At the r²SCAN level, Ag2Sn (I4/mmm) (remark: doubtful) shows a mean Fermi velocity of 9.922 10⁵ m/s.

At the HSE level, BaGa (P6_3/mmc) (remark: doubtful) shows a mean Fermi velocity of 3.821 10⁵ m/s.

According to LDA, Pd2InAl (P4/mmm) (remark: doubtful) has a mean Fermi velocity of 7.926 10⁵ m/s.

According to r²SCAN+D4, α-CeC2 has a mean Fermi velocity of 1.925 10⁵ m/s.